Calculated properties

HSE03 run on orthorhombic Mo6Ta5Zr in Immm, (001) face, 20.4 Å thick film (remark: doubtful: it includes the strain energy of another functional's geometry) finished: surface formation energy = 2.91 J/m²
DFT-r2SCAN run on monoclinic Zr4Hf3N7 in C2/m, neutral Hf vacancy defect (Vac_Hf) (site 2 of 2), 42-site supercell finished: mean outward displacement of first-shell atoms from the defect site = 0.122 Å, maximum atomic displacement in the host lattice = 0.123 Å
r2SCAN+SOC run on hexagonal Al3ZnNb2 in P6_3/mmc finished: density of electronic states g(E) within roughly 0.4 eV on either side of the Fermi level = 0.355 states/eV per atom
MACE-MPA-0 (machine-learned potential) run on tetragonal Fe4WMoTi6 in I4/mmm finished: average volume per atom = 14.1 Å3/atom
DFT-HSE06 run on BaLaNiBiO6 in Cm, neutral O vacancy (site 3 of 4), 30-atom cell finished: computed widest DOS gap near the Fermi level EF = 1.122 eV, computed HOMO-LUMO gap = 1.122 eV, maximum local spin moment = 1.707 Bohr magnetons
DFT-PBEsol run on BAs, (110)-oriented film, around 12 angstroms thick, outermost arsenic swapped out for phosphorus finished: work function φ = 5.24 eV
DFT (LDA) run on Ir2O2F3 in C2/c, (110) surface, 8.7 Å film finished: density of electronic states g(E) within roughly 0.2 eV on either side of the Fermi level = 0.685 states/eV per atom
DFT-r2SCAN run on triclinic VCrP2O8F2 in P-1 finished: maximum local spin moment = 2.492 Bohr magnetons